DFT results

grain-boundary diffusion of Pt along the (10-12)[1-210] symmetric tilt boundary of hcp Ru by DFT (r2SCAN) (remark: this method missed its lab check) -> ΔE for moving the solute from its most stable bulk Ru site to the segregation site (negative = downhill) -0.18 eV